Calculated properties

[r²SCAN+rVV10] AlN(10-10), with one NH2 on each top Al and one H on each top N, band of the Al-N stretch of NH2 bonded to Al (mixed with the motion of the slab's own bonds; rock of NH2 bonded to Al; 5 modes per cell) at the reacting site after the step N-H* + HfCl4 → N-HfCl3* + HCl, 0.9 nm² cell (remark: noisy force constants; the product may have lower forms): Cartesian harmonic force constant k coupling the two atoms along their bond = 16.3 eV/Å², band composition (share of the assigned motion) = 63 %
[r²SCAN+rVV10] amorphous SiO2 with 4.1 OH per nm², band of the symmetric N-C stretch of CH3 bonded to N (one mode per cell) at the reacting site after the step O-H* + SiMe3(NMe2) → O-SiMe2(NMe2)* + CH4, 1.5 nm² cell (remark: one small patch, and a learned potential made the glass; noisy force constants; the product may have lower forms): Cartesian harmonic force constant k coupling the two atoms along their bond = 18.3 eV/Å², band composition (share of the assigned motion) = 72 %